Computed values

Crystal, Space group, Theory, Result, measured
AgZn2AlSe4, I-4, HSE06 hybrid DFT, theoretical minimum direct energy gap 2.05 eV; theoretical E_gap with SO coupling 1.95 eV; density 5.04 g/cm3; formation energy ΔEcp relative to the most competing phases 20 meV atom⁻¹, -
Ag2V2O7, P-1, r2SCANh, theoretical minimum direct energy gap 1.48 eV; theoretical E_gap with SO coupling 1.44 eV; density 4.66 g/cm3; formation energy ΔEcp relative to the most competing phases 79 meV atom⁻¹, -
Rb2BaO2, P21/c, PBE0, theoretical minimum direct energy gap 3.40 eV; theoretical E_gap with SO coupling 3.38 eV; density 4.30 g/cm3; formation energy ΔEcp relative to the most competing phases 13 meV atom⁻¹, -
LaMoO4, I41/a, HSE06 hybrid DFT, theoretical minimum direct energy gap 1.80 eV; theoretical E_gap with SO coupling 1.69 eV, -
Suzuki phase Na6CdCl8, -, HSE06 hybrid DFT, theoretical minimum direct energy gap 5.58 eV; density 2.45 g/cm3; formation energy ΔEcp relative to the most competing phases -9 meV atom⁻¹, -
Na2TlCl3, Pmc21, HSE06 hybrid DFT, theoretical minimum direct energy gap 4.60 eV, -
CuCo2SiO5, C2/m, r2SCAN+U, theoretical minimum direct energy gap 1.60 eV, -
Na3SbO4, P2/c, r2SCANh, theoretical minimum direct energy gap 4.05 eV; theoretical E_gap with SO coupling 4.06 eV; density 4.40 g/cm3; formation energy ΔEcp relative to the most competing phases -96 meV atom⁻¹, -
NbBr2Cl2, Immm, HSE06+D3, theoretical minimum direct energy gap 2.04 eV; density 4.15 g/cm3; formation energy ΔEcp relative to the most competing phases -11 meV atom⁻¹, -
Sr4Nb2O9, P21/c, HSEsol, theoretical minimum direct energy gap 4.80 eV; theoretical E_gap with SO coupling 4.79 eV; density 5.39 g/cm3; formation energy ΔEcp relative to the most competing phases 6 meV atom⁻¹, -
AgBe2GaS4, I-42m, HSE06 hybrid DFT, theoretical minimum direct energy gap 3.62 eV, -
CuMg2InSe4, Pmn21, HSE06 hybrid DFT, theoretical minimum direct energy gap 1.89 eV, -
rock-salt SrO, Fm-3m, HSE06 hybrid DFT, theoretical minimum direct energy gap 4.89 eV, "smallest direct gap 5.79 eV (NaCl structure, 2 K, at X)"
MgSc2Te4, C2/m, r2SCAN+rVV10, theoretical minimum direct energy gap 1.02 eV, -
ZnGaAlTe4, I-4, HSE06 hybrid DFT, theoretical minimum direct energy gap 2.00 eV; theoretical E_gap with SO coupling 1.57 eV, -
pyrite-type MgTe2, -, r2SCAN0, theoretical minimum direct energy gap 2.77 eV; theoretical E_gap with SO coupling 2.66 eV; density 5.29 g/cm3; formation energy ΔEcp relative to the most competing phases -26 meV atom⁻¹, -